[r²SCAN with hybrid band edges] GaN with a Si0.7P0.3O2.15 overlayer (remark: a learned potential made the glass): valence-edge offset (barrier for holes from GaN into Si0.7P0.3O2.15) = 1.83 eV
[r²SCAN with hybrid band edges] 4H-SiC with a P2Ti2O9 overlayer (remark: a learned potential made the glass): valence-edge offset (barrier for holes from 4H-SiC into P2Ti2O9) = 1.90 eV